Calculated properties

Calculations on HgCd3O4 (space group Pmn21) with DFT (r2SCAN) yield a volume of 16.6 A^3/atom.

Calculations on Al$_{2}$OSc$_{6}$ (space group Fm$\bar{3}$m, #225) with r2SCAN, Reuss's bound at 300 K yield a r2SCAN-calculated K$_{Reuss}$ at 300 K of 80.5 GPa.

With DFT (r2SCAN), we obtain for alpha-ScO(OH) (space group Pnma) a κ$_{lat}$ along the a axis at 300 K from the phonon Boltzmann equation in r2SCAN of 11.60 W/mK, a r2SCAN lattice thermal conductivity κ$_{L}$ in the b direction at 300 K from the phonon Boltzmann equation of 26.32 W/mK, a lattice thermal conductivity along [001] at 300 K obtained by solving the BTE with r2SCAN force constants of 10.91 W/mK, a mean free path above which phonons carry half of the heat at 300 K (Boltzmann transport, r²SCAN) of 37.1 nm, an average lattice thermal conductivity κ$_{L}$ at 300 K without isotope scattering (Boltzmann transport equation, r2SCAN) of 16.30 W/mK and a four-phonon (4ph) share of scattering among the phonons responsible for heat transport at 300 K from the Peierls–Boltzmann equation in r2SCAN of 5.0 %.

With DFT (r2SCAN), we obtain for SSiTe (space group P$\bar{1}$, #2) a formation energy from the elements of -0.40 eV per atom.

With DFT (r2SCAN), we obtain for Zr6Ru7Ga16 (space group Fm-3m) a net spin moment of 0.00 Bohr magnetons per atom.

With DFT (r2SCAN), we obtain for FeMg$_{4}$Rh$_{5}$ (space group P4/mmm, #123) a spectral width of the hyperbolic region of 0.00 eV, a C* of 1, a lightness index L* of 79, a colour coordinate a* of 1, a b* component in CIE L*a*b* color space of 0.0 and a minimum plasma energy over polarizations of 4.07 eV.

With r2SCAN+rVV10, we obtain for LaTe$_{4}$Y$_{2}$ (space group Cmcm, #63) a formation energy from the elements of -1.73 eV per atom.

Calculations on wurtzstannite Cu$_{2}$GeS$_{4}$Zn (temperature: 300) with Boltzmann equation in the hybrid HSE06 yield a mean phonon thermal conductivity at 300 K from Boltzmann transport with the HSE06 hybrid functional of 7.44 W/mK, a lowest directional lattice thermal conductivity at 300 K from the Boltzmann transport equation with HSE06 of 6.48 W/mK, a HSE06 Boltzmann-transport lattice thermal conductivity anisotropy (highest/lowest direction) at 300 K of 1.25, an average phonon linewidth-to-frequency ratio at 300 K from the Boltzmann transport equation with HSE06 of 3.00 % and an off-diagonal fraction κ$_{OD}$/κ$_{L}$ at 300 K from phonon Boltzmann transport at the HSE06 level of 2.00 %.